First-principles data

Within r²SCAN+SOC, Rb<sub>2</sub>BeGeSe<sub>4</sub> in Fddd is found to have a r²SCAN energy gap with spin-orbit interaction of 2.10 eV.

Within r²SCAN+SOC, C<sub>4</sub>H<sub>5</sub>N<sub>5</sub>O<sub>2</sub> in P2<sub>1</sub>/c is found to have a r²SCAN energy gap with spin-orbit interaction of 4.14 eV.